Computed values

HSE06 run on Fe2Ca2O5 (Ima2, no. 46) finished: total magnetic moment per atom = 0.00 μB/atom
r2SCAN+rVV10 run on Pt2MgLi3 (Fmmm, no. 69) finished: total magnetic moment per atom = 0.00 μB/atom
r2SCAN run on Ni2USi3 (I4/mmm, no. 139) finished: total magnetic moment per atom = 0.00 μB/atom
r2SCAN+rVV10 run on Rh finished: total magnetic moment per atom = 0.00 μB/atom